DFT results

formula & symmetry & system & functional & near-Fermi-level density of states (DOS, window half-width ≈ 0.4 eV) [states/eV per atom] \\
\hline
AlB2-type uranium diboride & - & neutral B vacancy defect, 36-atom cell & HSE06 & 0.628 \\
A15 V3Ge & - & Rh atom occupying a vanadium lattice site, 1 in 24 & PBEsol & 1.106 \\
W2IrCo & P4/mmm & - & HSE03 & 0.405 \\
tetragonal Na5CuN2 & #139 & - & r2SCAN & 0.446 \\
In2NAs & Pmc21 & neutral In vacancy (site 1 of 2), 32-atom cell & HSE06 & 0.222 \\
tetragonal ordered W0.8Mo0.2 & #87 & neutral W vacancy defect, 25-atom cell & r2SCAN+SOC & 0.477 \\
Zr3C2O & C2/m & F substituting for O, 1 in 6 & LDA & 0.275 \\
trigonal AgAu11Zn6Ga12 & #157 & - & HSE06 & 0.314 \\